Simulation summary

compound; case; functional; remark; standard free energy change ΔG° at 25 °C [kJ/mol]
the aqueous conversion of [Ti(C6H4O2)(OH)2(H2O)2] (distorted octahedral, singlet, ligand bound by 2 phenolic O) to [Ti(C6H4O2)(OH)2(H2O)] (trigonal bipyramidal, singlet, ligand bound by 2 phenolic O); "balanced by liquid water; ligand, in any protonation state: catecholate"; PBE0-D3(BJ)/SMD//B3LYP-D4 with no outer waters; not checked against measurements; 0.2
aqueous conversion of [Zn(C4H5O6)(H2O)4]⁺ (octahedral, singlet, ligand bound by 1 alcohol OH and 1 carboxyl O, protonated at alcohol O, carboxyl O and coordinated alcohol O) to [Zn(C4H5O6)(H2O)5]⁺ (octahedral, singlet, ligand bound by 1 carboxyl O, protonated at alcohol O ×2 and carboxyl O); "balanced by liquid water; ligand, in any protonation state: L-tartrate"; ωB97M-V/SMD//B3LYP-D4 with 12 explicit outer waters and a learned potential's vibrations; "not checked against measurements; unsure by about 10 kJ/mol"; 18.0
aqueous conversion of C10H17N2O8⁺ (singlet, protonated at amine N ×2 and carboxyl O ×3) to C10H17N2O8⁺ (singlet, protonated at amine N and carboxyl O ×4); ligand, in any protonation state: ethylenediaminetetraacetate; r2SCAN-D4/SMD//B3LYP-D4 with no outer waters; not checked against measurements; 2.3
the aqueous conversion of [Ge(C3H2O4)2(H2O)2] (octahedral, singlet, ligand bound by 4 carboxyl O) to [Ge(C3H3O4)2(OH)2(H2O)] (trigonal bipyramidal, singlet, ligand bound by 2 carboxyl O, protonated at carboxyl O ×2); "balanced by liquid water; ligand, in any protonation state: malonate"; r2SCAN-D4/SMD//B3LYP-D4 with no outer waters; not checked against measurements; 19.4
the aqueous conversion of [Hg(NH3)3(H2O)2]²⁺ (trigonal bipyramidal, singlet) to [Hg(NH3)3(H2O)]²⁺ (tetrahedral, singlet); balanced by liquid water; r2SCAN-D4/SMD//B3LYP-D4 with no outer waters; not checked against measurements; -4.7
aqueous conversion of [Pb(C2H4NO2)(H2O)3]⁺ (roughly square pyramidal, singlet, ligand bound by 1 amine N and 1 carboxyl O) to [Pb(C2H4NO2)(H2O)]⁺ (trigonal pyramidal, singlet, ligand bound by 1 amine N and 1 carboxyl O); "balanced by liquid water; ligand, in any protonation state: glycinate"; ωB97M-V/SMD//B3LYP-D4 with no outer waters; not checked against measurements; -8.6
aqueous conversion of [Cu(C3H2O4)2(H2O)]²⁻ (square pyramidal, doublet, ligand bound by 4 carboxyl O) to [Cu(C3H2O4)2(H2O)2]²⁻ (square pyramidal, doublet, ligand bound by 3 carboxyl O); "balanced by liquid water; ligand, in any protonation state: malonate"; PBE0-D3(BJ)/SMD//B3LYP-D4 with no outer waters; not checked against measurements; 21.3
aqueous conversion of [SnF(H2O)3]⁺ (distorted seesaw, singlet) to [SnF(H2O)2]⁺ (trigonal pyramidal, singlet); balanced with H2O(l); LC-ωPBE-D3(BJ)/SMD//B3LYP-D4 with no outer waters; not checked against measurements; -0.4